Simulation summary

formula; space group; theory; result
Sb3AsO6; P21; r2SCAN+rVV10; volume per atom 16.2 Å3/atom
Be2W3B2; Imm2; r²SCAN; total magnetic moment per atom 0.00 μB/atom